Simulation summary

With AM05, we obtain for monoclinic Ni₂Ir₂SiGe₃ in Pm, #6 (at a pressure of 12 GPa) (remark: doubtful: the k-mesh, or the interpolation on it, may be too coarse) a DOS near EF (about ±0.2 eV) of 0.353 states/eV per atom.

With DFT (LDA), we obtain for monoclinic PtWTi₂Si₄ in Pm, #6 (at a pressure of 4 GPa) a DOS near EF (about ±0.2 eV) of 0.436 states/eV per atom.

Calculations on hexagonal ScY in P6̄m2, #187 (biaxially strained by -2.4% in the (0001) plane) with PBEsol+SOC yield a DOS near EF (about ±0.2 eV) of 2.025 states/eV per atom and a Fermi velocity averaged over the Fermi surface of 2.167 10⁵ m/s.

With DFT (LDA), we obtain for hexagonal In₂Sr in P6/mmm, #191 (remark: doubtful: it relaxed to a cell whose proportions differ from the given one's by over 8%) a DOS near EF (about ±0.2 eV) of 0.487 states/eV per atom, a Fermi velocity averaged over the Fermi surface of 7.477 10⁵ m/s, a G_Hill of 25.77 GPa, an aggregate Young's modulus Y (VRH) of 63.61 GPa, an elastic stiffness c11 of 93.64 GPa and an elastic stiffness c12 of 30.45 GPa.

Calculations on monoclinic NiCoGeSi in P2₁, #4 (biaxially strained by +1.6% in the (001) plane) with DFT-PBE yield a DOS near EF (about ±0.2 eV) of 0.504 states/eV per atom, a strain energy per atom of 4.171 meV per atom and a mean in-plane stress σ∥ (positive = tensile) of 3.389 GPa.

With DFT-PBE, we obtain for orthorhombic Mo₂NbTaP₄ in Amm2, #38 a DOS near EF (about ±0.2 eV) of 0.479 states/eV per atom.

Calculations on half-Heusler BiPtDy (biaxially strained by +0.5% in the (001) plane) with DFT-r2SCAN (remark: doubtful: the cells may be in different spin or electronic states, so their differences needn't come from the stated change) yield a DOS near EF (about ±0.2 eV) of 0.878 states/eV per atom, a Fermi velocity averaged over the Fermi surface of 1.219 10⁵ m/s, a spin polarization ratio near the Fermi energy of -79.52 % and a largest atomic spin magnetic moment of 4.857 Bohr magnetons.

With BLYP, we obtain for trigonal In₂Co₂AuNi in P3m1, #156 a DOS near EF (about ±0.2 eV) of 0.868 states/eV per atom, a spin polarization ratio near the Fermi energy of -43.39 % and a largest atomic spin magnetic moment of 1.056 Bohr magnetons.